Computed values

At the PBE level, a two-dimensional structure of S2Se2SnV (uniaxially strained in-plane by +1.5%, normal to a shortest lattice vector) shows a net moment of 0.14 μB per atom.

At the PBE level, CrFeSTe (P3m1) (remark: doubtful: the run may have ended in a false, metastable or unconverged electronic or spin state) shows a density of states within about 0.2 eV of the Fermi level of 1.163 states/eV per atom, a mean Fermi velocity of 1.429 10⁵ m/s and a largest spin moment on one atom of 0.000 μB.

According to GFN1-xTB (tight binding), a two-dimensional structure of S3SeW2 (uniaxially strained in-plane by -1%, normal to a shortest lattice vector) has an energy relative to the unstrained cell of 1.071 meV/atom and a uniaxial stress, positive in tension of -1.155 N/m.

At the PBEsol level, GeO4Zr (Pc) shows a static permittivity of 17.2.

At the LDA level, YFeO3 (R-3c) shows a density of states within about 0.2 eV of the Fermi level of 0.627 states/eV per atom, a spin polarisation near the Fermi level of -89.19 % and a largest spin moment on one atom of 0.873 μB.

At the SevenNet-0 (machine-learned potential) level, cubic potassium tin triiodide shows a volume of 48.2 Å³ per atom.

At the MACE-MPA-0+D3(BJ) (machine-learned potential) level, Bi4OSe4Te (Cm) shows an energy of formation of -0.51 eV per atom.

At the PBEsol level, BiPb3Rb2 (R-3m) (remark: doubtful) shows a density of states within about 0.2 eV of the Fermi level of 0.512 states/eV per atom.